Crystal  Symmetry  System  Theory  Result
Ti2Pt3  Cmcm, orthorhombic  (001) face, t_film = 6.9 Å  r2SCAN+SOC  vacuum work function 4.47 eV
HgZn3S3Se  R3m  -  HSE06  calculated band gap E_g 1.75 eV